Computed values

Q: What does DFT-PBEsol give for VSnO2 [R-3m, No. 166]?
A: The electronic density of states near the Fermi level (within about 0.2 eV) is 0.980 states/eV per atom, the average band velocity magnitude at E_F is 2.099 10⁵ m/s, the spin polarisation near the Fermi level is 89.72 %, the c11 is 145.6 GPa, the c12 is 156.7 GPa and the c13 is 82.82 GPa.

Q: What does DFT-PBEsol give for Sr2PtCuAs2 [P-6m2, No. 187]?
A: The lowest Γ-point phonon frequency excluding acoustic modes (imaginary reported as negative) is 53.51 cm⁻¹, the phonon-limited resistivity along the c axis at room temperature is 1271 uOhm cm and the electron-phonon coupling parameter is 0.559.

Task: estimate the PET-MAD-S 1.6 (machine-learned potential) result for ordered Ge0.4Sn0.6 [R3m, No. 160] (remark: without LO-TO splitting).
Answer: highest optical phonon frequency at Γ 226 cm⁻¹

Task: estimate the DFT-HSE06 result for Au2Si [Fm-3m, No. 225].
Answer: formation enthalpy 0.09 eV per atom

Q: What does AM05 give for Ir2CuAl [P4/mmm, No. 123]?
A: The formation enthalpy is -0.35 eV per atom.

Q: What does rVV10 give for TaWS2Se2 [P3m1, No. 156] (+2% biaxial strain in the (0001) plane)?
A: The average volume per atom is 21.4 Å3/atom.

Task: estimate the HISS result for TiNi2 [Cmcm, No. 63] (+2% uniaxial strain along [010]).
Answer: average volume per atom 12.0 Å3/atom

Q: What does PET-MAD-S 1.6 (machine-learned potential) give for ThSiSe [I4/mmm, No. 139] (+4.5% shear strain between [110] and [001]) (remark: without LO-TO splitting)?
A: The highest optical phonon frequency at Γ is 288 cm⁻¹.

Task: estimate the DFT-HSE06 result for Cd2ZnS2Te [Imm2].
Answer: computed energy gap 1.42 eV

Task: estimate the HSE12s result for HgBe4SSe4 [R3m, No. 160].
Answer: electron band mass 0.34 m₀

Task: estimate the DFT (LDA) result for Ta4WRe [P4/mmm].
Answer: computed energy gap 0.00 eV

Task: estimate the r²SCAN+D3(BJ) result for ordered Hf3Te1.5Se0.5 [Amm2, No. 38].
Answer: electronic density of states near the Fermi level (within about 0.4 eV) 0.436 states/eV per atom, highest phonon frequency at q = 0 for the cell used in the calculation 193.2 cm⁻¹ and excess enthalpy over a mechanical mixture of I4/mmm Hf3Te2 and I4/mmm Hf3Se2 9.313 meV per atom

Task: estimate the DFT-PBEsol result for Ga2NAs [R3m] (at 3 GPa) (remark: doubtful: two programs disagree under PBEsol).
Answer: (ρλ)_c 96.50 10⁻¹⁶ Ω m²

Q: What does DFT-r2SCAN give for Y2TeSeF2 [C2/m] (+1% biaxial strain in the (010) plane)?
A: The average volume per atom is 23.1 Å3/atom.

Task: estimate the PET-OMAD-S (machine-learned potential) result for SiGe8C [R3m].
Answer: arithmetic mean of the Voigt and Reuss shear moduli 42.60 GPa, Young's modulus (Voigt–Reuss–Hill average) 107.7 GPa, c11 132.7 GPa, c12 47.52 GPa, c13 40.94 GPa and c33 160.1 GPa

Task: estimate the DFT-r2SCAN result for KHI2 [I4/mcm, No. 140] (+3% biaxial strain in the (001) plane).
Answer: perpendicular strain ε_⊥ along the (001) normal -2.170 %